Q: What does r2SCAN meta-GGA give for oxygen vacancy in amorphous In–Zn–O (In:Zn = 1:2) (simulation cell of 156 atoms, sample ID 6) (remark: a learned potential made the glass; not checked against measurements)?
A: The ⟨E⟩ over all locally relaxed O sites minus E of the most stable configuration found, charge state +2 is 1.28 eV and the spread (standard deviation) of the site energies over all O sites in charge state +2, each locally relaxed is 0.52 eV.

Task: estimate the LC-ωPBE-D3(BJ)/SMD//B3LYP-D4 result for the oxidative attack of aqueous HO₂⁻ on the Ge–Si bond of the Ge(GeH₃)(SiH₃)(OH)–SiH₃ cluster model of SiGe (with 3 extra water molecules treated explicitly, 1 mol L⁻¹ etchant, oxidation via a multistep mechanism) (remark: this method missed its lab check).
Answer: complexation free energy at 25 °C (reactant complex minus separated reactants) 9.0 kJ/mol, ΔG of TS1 for Si-O bond formation at 25 °C with respect to the separate reactants 26.6 kJ/mol, Gibbs free energy of the first intermediate (bond intact) relative to the separated reactants at 25 °C 11.8 kJ/mol, Gibbs free energy of TS2 (Ge–Si bond cleavage) relative to the separated reactants at 25 °C 59.1 kJ/mol, ΔG of IM2 relative to isolated reactants at 25 °C (bond broken, vacated site empty) 17.6 kJ/mol and Gibbs energy of the third transition state relative to the separated reactants (Ge-O forms and O-O breaks, 25 °C) 75.1 kJ/mol

Q: What does rev-vdW-DF2 give for the elementary step C₂H₂_ad → 2 CH_ad on Ir(111) with a Si precoverage of 16.5 × 10¹⁴ atoms/cm² (A = 1.03 nm²) (remark: this method missed its lab check on clean surfaces' barriers; the surface itself rearranges; the layer has a lower arrangement that the search missed; the layer is metastable)?
A: The activation energy from the adsorbed reactant is 1.91 eV.

Q: What does transition-state theory on rev-vdW-DF2//r²SCAN+rVV10 give for the reaction Hf(OiPr)4 → C12H27HfO4* + H* (by C-H scission; Hf(OiPr)4 = tetraisopropoxohafnium) at a full inhibitor layer of butanethiol (bound by BuSH → C4H9* + S* + ½ H2; 2.7 per nm²) on bare tungsten(110) (1.48 nm² surface unit cell, gas-phase pressure of 10 Pa) (remark: not checked against measurements; an unconfirmed saddle; its electronic state is in doubt; with estimated vibrations)?
A: The Arrhenius activation energy at 250 °C, relative to the adsorbed state is 1.24 eV and the log10 k_fwd (k_fwd in s⁻¹, adsorbed reactant) at 250 °C is -2.3.

Q: What does r2SCAN meta-GGA give for tungsten on the Si sublattice at the Σ11 (113)[11̄0] symmetric tilt grain boundary in fluorite CoSi₂ (solute coverage 1.07 atoms/nm²)?
A: The minimum W-Co internuclear distance is 2.33 Å, the minimum W-Si internuclear distance is 2.58 Å and the expansion normal to the boundary relative to the clean boundary is 0.02 Å.

Q: What does rev-vdW-DF2 give for CH₃CH₂CH₂CH on Al-terminated RuAl(100)?
A: The nearest-neighbour C_ads–Al_surf distance is 2.04 Å and the r_max(C–C), adsorbate-internal bonds is 1.53 Å.

Task: estimate the PBEsol on rescaled r²SCAN geometries result for a freestanding 0.84 nm thick membrane with (101̄0) surface orientation, made of hexagonal MoP in #187 (6 atomic planes, asymmetric terminations, P-terminated upper surface with an ordered array of 9.7 Cl adatoms per nm², 300 K, current parallel to [12̄10]) (remark: not checked against measurements; the adsorbed atoms are so close that they probably repel and overlap).
Answer: ballistic-limit G/W (chemical potential shift Δμ = -0.2 eV) 6.66 G₀/nm, ballistic-limit G/W (chemical potential shift Δμ = -0.1 eV) 6.79 G₀/nm, ballistic-limit G/W (chemical potential shift Δμ = +0.1 eV) 7.95 G₀/nm and ballistic-limit G/W (chemical potential shift Δμ = +0.2 eV) 7.10 G₀/nm

Task: estimate the transition-state theory on ωB97M-V//r²SCAN+rVV10 result for the reaction O-H* + B2H6 → O-B2H5* + H2 (first ligand exchange) on hydroxylated (0001) surface of α-Al₂O₃ with a bridging OH density of 15.3 nm⁻² (surface supercell of 1.37 nm²) (remark: r2SCAN+rVV10 missed its lab check on barriers; a lower path may exist; other bonds change too).
Answer: log10 r (r in s⁻¹ per free site), from the gas phase at 1 Torr and 100 °C -18.8, log10 r (r in s⁻¹ per free site), from the gas phase at 1 Torr and 200 °C -14.4, log10 r (r in s⁻¹ per free site), from the gas phase at 1 Torr and 300 °C -11.6 and log10 r (r in s⁻¹ per free site), from the gas phase at 1 Torr and 400 °C -9.5